Calculated properties

zincblende gallium monoarsenide, -3% biaxial strain in the (001) plane
functional: DFT (PBEsol)
compression modulus: 81 GPa
observed: unstrained GaAs (F-43m): bulk modulus 74.8 GPa (single crystal, 300 K, from single-crystal elastic constants)

rocksalt sodium bromide
functional: DFT (PBE)
compression modulus: 19 GPa
observed: bulk modulus 19.4 GPa (single crystal, 298 K, from single-crystal elastic constants)

orthorhombic W2IrPt (Pmm2)
functional: SevenNet-l3i5 (machine-learned potential)
compression modulus: 319 GPa

hexagonal WAl5 (P6_322)
functional: DFT (PBEsol)
compression modulus: 133 GPa

MgCdHgS3 (P3m1)
functional: DFT (PBEsol)
compression modulus: 60 GPa

Ag3Pb (Pm-3m)
functional: PET-OMAD-S (machine-learned potential)
compression modulus: 77 GPa

Hg4SeS3 (P-43m)
functional: DFT (PBEsol)
compression modulus: 58 GPa

tetragonal BeZn2Se3 (I-4m2)
functional: DFT (PBEsol)
compression modulus: 69 GPa

B1 magnesium monoxide, at 3 GPa
functional: PET-OMAD-S (machine-learned potential)
compression modulus: 174 GPa
observed: MgO (Fm-3m) at ambient pressure: bulk modulus 160.3 GPa (isothermal)

SiOs (Pm-3m)
functional: AM05
compression modulus: 326 GPa

tetragonal TiMoC (I-4m2)
functional: DFT (PBEsol)
compression modulus: 212 GPa

trigonal InBNP (P3m1)
functional: PET-OMAD-S (machine-learned potential)
compression modulus: 131 GPa

antifluorite Li2Se (Fm-3m)
functional: DFT (PBEsol)
compression modulus: 35 GPa

cubic YPb3 (Pm-3m)
functional: DFT (PBEsol)
compression modulus: 57 GPa

tetragonal NbAgCuAl (P4mm)
functional: DFT (PBEsol)
compression modulus: 150 GPa

cubic Na4ICl3 (Pm-3m)
functional: DFT (PBE)
compression modulus: 21 GPa